compound	space group	system	method	result	experiment
Co4Ge3Sb6Te3	R-3	temperature: 300	DFT (r2SCAN)	κ_L along the highest-κ direction at 300 K (r2SCAN, BTE) 5.15 W/(m·K); κ_L (avg., isotopically pure, 300 K, r2SCAN-BTE) 4.93 W/(m·K); r2SCAN BTE 4ph share of heat-carrying phonon scattering at T = 300 K 5.6 %; phonon MFP at 50% of cumulative κ_L at 300 K from the Boltzmann transport equation with r2SCAN 111.4 nm; phononic thermal conductivity κ_ph parallel to the crystallographic a axis at 300 K from the BTE at the r2SCAN level 4.71 W/(m·K); component of the lattice thermal conductivity tensor along b at 300 K (DFT-r2SCAN, BTE) 4.71 W/(m·K)	CoSb1.5Ge0.75Te0.75 (alloy, skutterudite, Im-3): thermal conductivity 3.82 W/(m K) (polycrystal, 298 K, lattice part)
Cd4GeTeS5	Cc	temperature: 300	DFT (r2SCAN)	κ_L along the highest-κ direction at 300 K (r2SCAN, BTE) 1.89 W/(m·K); κ_L (avg., isotopically pure, 300 K, r2SCAN-BTE) 1.69 W/(m·K); r2SCAN BTE 4ph share of heat-carrying phonon scattering at T = 300 K 16.4 %; phonon MFP at 50% of cumulative κ_L at 300 K from the Boltzmann transport equation with r2SCAN 153.3 nm; phononic thermal conductivity κ_ph parallel to the crystallographic a axis at 300 K from the BTE at the r2SCAN level 1.86 W/(m·K); component of the lattice thermal conductivity tensor along b at 300 K (DFT-r2SCAN, BTE) 1.48 W/(m·K)	-
BeSiSb2	I-42d	-	r²SCAN+rVV10	κ_L along the highest-κ direction at 300 K (r2SCAN, BTE) 82.12 W/(m·K)	-
Cs5RbIn2Bi2As2	Cm	-	r²SCAN+rVV10	κ_L along the highest-κ direction at 300 K (r2SCAN, BTE) 0.40 W/(m·K)	-
Cu6TaNbTe8	F-43m	temperature: 300	DFT (r2SCAN)	κ_L along the highest-κ direction at 300 K (r2SCAN, BTE) 4.39 W/(m·K); κ_L (avg., isotopically pure, 300 K, r2SCAN-BTE) 4.45 W/(m·K); r2SCAN BTE 4ph share of heat-carrying phonon scattering at T = 300 K 7.1 %; phonon MFP at 50% of cumulative κ_L at 300 K from the Boltzmann transport equation with r2SCAN 85.1 nm; phononic thermal conductivity κ_ph parallel to the crystallographic a axis at 300 K from the BTE at the r2SCAN level 4.39 W/(m·K); component of the lattice thermal conductivity tensor along b at 300 K (DFT-r2SCAN, BTE) 4.39 W/(m·K)	-
Sn2Ge3Te5	R3m	temperature: 300	r²SCAN+rVV10	κ_L along the highest-κ direction at 300 K (r2SCAN, BTE) 1.86 W/(m·K); κ_L (avg., isotopically pure, 300 K, r2SCAN-BTE) 1.64 W/(m·K); r2SCAN BTE 4ph share of heat-carrying phonon scattering at T = 300 K 16.0 %; phonon MFP at 50% of cumulative κ_L at 300 K from the Boltzmann transport equation with r2SCAN 7.1 nm; phononic thermal conductivity κ_ph parallel to the crystallographic a axis at 300 K from the BTE at the r2SCAN level 1.86 W/(m·K); component of the lattice thermal conductivity tensor along b at 300 K (DFT-r2SCAN, BTE) 1.86 W/(m·K)	-
SrSc2Se4	P2/m	-	r²SCAN+rVV10	κ_L along the highest-κ direction at 300 K (r2SCAN, BTE) 5.65 W/(m·K)	-
Se8S	C2	-	r²SCAN+rVV10	κ_L along the highest-κ direction at 300 K (r2SCAN, BTE) 3.47 W/(m·K)	-